Q: What does r²SCAN give for MoVN$_{2}$ (space group #187) (at the lattice parameters of NbVN$_{2}$)?
A: The (ρλ)_ab is 8.395 10⁻¹⁶ Ω m² and the ρ × λ parallel to the c axis is 92.30 10⁻¹⁶ Ω m².